At the PBEsol+DMFT level, the neutral Vac_Co defect in V2MoCo (Fm-3m, cubic) (calculated in a cell of 32 atoms) shows a largest persistent d-electron local moment in the paramagnet of 0.438 Bohr magnetons and a highest instantaneous on-site magnetic moment of the d electrons of 1.883 Bohr magnetons.

According to PBEsol+DMFT, a neutral Ca-on-Ru antisite in CaRu2O6 (P-31m) (27-atom cell) has a largest persistent d-electron local moment in the paramagnet of 1.617 Bohr magnetons and a highest instantaneous on-site magnetic moment of the d electrons of 2.240 Bohr magnetons.

According to PBEsol+DMFT, the (11-20) surface of RuCo3Cu (R3m) (3.8 Å film) has a largest persistent d-electron local moment in the paramagnet of 1.375 Bohr magnetons, a highest instantaneous on-site magnetic moment of the d electrons of 1.790 Bohr magnetons and a quasiparticle mass enhancement factor m*/mb of 3.022.

At the PBEsol+DMFT level, a (001) slab of nickel diantimonide (Pa-3, cubic) (6.2 Å thick film) shows a largest persistent d-electron local moment in the paramagnet of 0.031 Bohr magnetons, a highest instantaneous on-site magnetic moment of the d electrons of 0.952 Bohr magnetons and a quasiparticle mass enhancement factor m*/mb of 1.096.